DFT results

Crystal & Symmetry & Method & Result \\
\hline
FeCuBr4 & P-42c, tetragonal & r2SCAN+rVV10 & largest atomic moment 3.71 μB; magnetisation 0.00 T; lead of parallel spins over the best other order -11 meV per magnetic atom \\
Tm2CO & Fd-3m, cubic & r2SCAN meta-GGA & formation energy -2.06 eV/atom \\